Simulation summary

| crystal | symmetry | case | theory | remark | result |
|---|---|---|---|---|---|
| CdGePAs | C2, #5 | - | r2SCAN | - | energy per atom referenced to the Cc atomic arrangement 3.281 meV/atom |
| YbRuIn2 | Cmcm, #63 | - | LDA | - | D(E) averaged from about 0.2 eV below to about 0.2 eV above E_F 0.455 states/eV per atom |
| Zr3NbSb2As2 | P-6m2, #187 | - | r2SCAN | - | formation energy per atom -0.95 eV per atom |
| PbZrO3 | P21/m, #11 | [010] axis strained uniaxially by +2.4% | r2SCAN | - | hole eff. mass (directional harmonic avg.) 1.005 m_e; E_strained − E_unstrained 3.033 meV/atom; applied uniaxial stress (σ > 0 for tension) 3.001 GPa |
| Mg2Zn2STe3 | R3m, #160 | - | PBEsol | - | average electron effective mass 0.13 m_e |
| CuAl3P2S2 | P-4m2, #115 | - | PBEsol+U+SOC | doubtful | average electron effective mass 0.45 m_e |
| Ir4AgCu | Amm2, #38 | [010] axis strained uniaxially by +1.2% | r2SCAN | - | atomic volume 14.4 Å³ per atom |
| Ba2SnAs2 | Immm, #71 | - | MACE-MPA-0 (machine-learned potential) | without LO-TO splitting | highest Γ-point phonon frequency 130 cm^-1 |
| VRu4Ge3 | I4/mmm | - | SCAN | - | theoretical bandgap energy 0.00 eV |
| SbS2 | C2/m, #12 | initial symmetry C2/m | B1WC | - | theoretical bandgap energy 1.77 eV |
| Hf3Nb3Pt2 | Pmm2, #25 | - | r2SCAN+SOC | - | atomic volume 18.2 Å³ per atom |
| Cd2Zn3S2Se3 | Imm2 | - | Stillinger-Weber (force field) | - | polycrystalline shear modulus in the Voigt-Reuss-Hill approximation 29.62 GPa; Young's modulus (Voigt–Reuss–Hill average) 77.39 GPa; ν_H 0.306; polycrystalline longitudinal sound velocity 4.552 km/s; polycrystalline transverse sound velocity 2.405 km/s; θ_D^el 279.8 K |
| YS2 | P42/mnm, #136 | - | TASK | - | R(589 nm) 6.186 %; n(589 nm) 0.922; optical extinction coefficient at a wavelength of 589 nm 0.487; n(193 nm) 1.820; optical extinction coefficient at a wavelength of 193 nm 1.079 |
| RbCuMgS2 | Cmme, #67 | - | PBEsol | doubtful | average electron effective mass 0.39 m_e |
| KSe3 | C2 | - | HSE06 | - | theoretical smallest direct gap 2.227 eV |
| C6H10F6N2Si | P2/c, #13 | at 8 GPa | r2SCAN+rVV10 | - | hole eff. mass (directional harmonic avg.) 3.185 m_e |
| CsRbBr2F4 | R-3m | - | r2SCAN | - | hole eff. mass (directional harmonic avg.) 2.385 m_e; polycrystalline shear modulus in the Voigt-Reuss-Hill approximation 8.50 GPa; Young's modulus (Voigt–Reuss–Hill average) 22.43 GPa; c11 26.36 GPa; c12 14.08 GPa |
| Hf4NbVSe6Te6 | P1, #1 | - | rVV10 | doubtful | D(E) averaged from about 0.4 eV below to about 0.4 eV above E_F 0.436 states/eV per atom; max. atomic spin moment m_s 1.726 μB |
| Hf2ZrTiO8 | C2/m, #12 | +1% (001) biaxial strain | r2SCAN | - | hole eff. mass (directional harmonic avg.) 2.099 m_e; E_strained − E_unstrained 2.300 meV/atom; mean in-plane stress σ_∥ (positive = tensile) 3.226 GPa |
| Hf3Si3N8 | R3, #146 | +4.5% (0001) biaxial strain | PBEsol | - | E_strained − E_unstrained 36.40 meV/atom; mean in-plane stress σ_∥ (positive = tensile) 9.514 GPa |
| Co2Ga2Ge | P-3m1, #164 | +2% (0001) biaxial strain | PBEsol | - | theoretical bandgap energy 0.00 eV |
| Na2ScSbS4 | P2/m, #10 | - | PET-OMat-S (machine-learned potential) | - | formation energy per atom -1.20 eV per atom |
| ilmenite CdSnO3 | - | [11-20] axis strained uniaxially by +1% | PBEsol | - | E_strained − E_unstrained 0.675 meV/atom; applied uniaxial stress (σ > 0 for tension) 1.682 GPa |
| Ti2V6C4AsP3 | Cm, #8 | - | r2SCAN | - | unit-cell parameter a 22.82 Å; cell length b 3.102 Å; length of lattice vector c 5.377 Å; mass density 5.543 g/cc; avg. NN distance r_NN 2.167 Å; angle β between the conventional lattice vectors a and c 103.6 degrees |
| Tl2CuNiCl6 | P-3m1, #164 | - | PET-OMat-S (machine-learned potential) | - | lowest optical phonon frequency at Γ (imaginary shown as negative) -131.3 cm^-1 |
| K2AlH5 | P4/mmm, #123 | - | vdW-DF-cx | without LO-TO splitting | highest Γ-point phonon frequency 1464 cm^-1 |
| fluorite-type AuIn2 | - | strained +3.6% in shear between [001] and [110] | r2SCAN | - | avg. NN distance r_NN 2.825 Å; d_min(In–first shell) 2.825 Å; longest In–X distance (X = first-shell neighbor) 2.868 Å |
| WMo2S6 | - | atomically thin sheet, ε_biax = +4.5% in plane | WC | - | theoretical bandgap energy 0.72 eV |
| Ni3AgCuGa3 | Pmm2, #25 | +1.5% (100) biaxial strain | PBEsol | - | D(E) averaged from about 0.2 eV below to about 0.2 eV above E_F 0.493 states/eV per atom; E_strained − E_unstrained 3.473 meV/atom; mean in-plane stress σ_∥ (positive = tensile) 3.041 GPa |
| CrFe2Rh | I-4m2, #119 | - | PBEsol | doubtful | atomic volume 11.9 Å³ per atom |
| WCoPt6 | Fmmm, #69 | - | PET-OMat-S (machine-learned potential) | without LO-TO splitting | highest Γ-point phonon frequency 187 cm^-1 |
| LaNi2Ge | Cmcm, #63 | +1.6% (001) biaxial strain | PBEsol | - | atomic volume 17.6 Å³ per atom |